Q: What does DFT-PBEsol give for a two-dimensional (2D) nanosheet of SnSSe?
A: The lowest zone-center optical phonon frequency (negative if imaginary) is -104.6 cm-1.

Q: What does DFT-PBE give for RuSi (P-6m2)?
A: The lowest zone-center optical phonon frequency (negative if imaginary) is 270.9 cm-1.